Calculated properties

r²SCAN run on Ca2Pt4AuSi3 (P-4m2) finished: electrons per atom (filled shells, Pt 5d) = 9.1, band centre from the Fermi level (filled shells, Pt 5d) = -4.02 eV, electrons per atom (filled shells, Au 5d) = 9.7, band centre from the Fermi level (filled shells, Au 5d) = -4.82 eV, electrons per atom (filled shells, Si 3p) = 3.0, band centre from the Fermi level (filled shells, Si 3p) = -4.15 eV
r2SCAN+rVV10 run on C18H14Cl2OTi (P-1, triclinic) finished: electrons per atom (filled shells, Ti 3d) = 2.3, band centre from the valence band top (filled shells, Ti 3d) = -2.78 eV, electrons per atom (filled shells, H 1s) = 0.7, band centre from the valence band top (filled shells, H 1s) = -5.69 eV, electrons per atom (filled shells, C 2p) = 2.9, band centre from the valence band top (filled shells, C 2p) = -4.51 eV
r²SCAN run on Pd5AgGa3 (P6_3/mcm, hexagonal) finished: electrons per atom (filled shells, Ga 4p) = 2.1, band centre from the Fermi level (filled shells, Ga 4p) = -3.78 eV
r²SCAN run on FrAsBrF3 (C2/m, monoclinic) finished: electrons per atom (filled shells, As 4s) = 1.6, band centre from the valence band top (filled shells, As 4s) = -7.90 eV, electrons per atom (filled shells, As 4p) = 1.4, band centre from the valence band top (filled shells, As 4p) = -5.02 eV, electrons per atom (filled shells, Br 4p) = 5.6, band centre from the valence band top (filled shells, Br 4p) = -0.73 eV